First-principles data

Ge3InO (Cmcm, #63) / PBEsol / calculated E_gap: 0.00 eV
K2Na4I5Cl (C2/m, #12), applied [010]–[001] shear of +2.4% / PBEsol / calculated E_gap: 3.42 eV
TiSb4 (Ibam, #72), using the TiBi4 cell parameters / HSE06+D3(BJ) / calculated E_gap: 0.00 eV
MnI3 (P6_3/mcm, #193), 90-degree spiral spin configuration / rev-vdW-DF2 / calculated E_gap: 0.00 eV